formula, space group, case, functional, result
hexagonal BaAl5, P6/mmm, -, DFT-r2SCAN, V/N 21.8 Å³/atom
hexagonal DyCuIn, P-62m, (20-21) surface plane, DFT-r2SCAN, surface energy γ 1.29 J m-2
hexagonal Hf2GeP, P6_3/mmc, (21-30) surface plane, DFT-r2SCAN, surface energy γ 1.64 J m-2
monoclinic Mg3Ag6Ga, P2_1/m, -, DFT-r2SCAN, heat of formation -0.13 eV per atom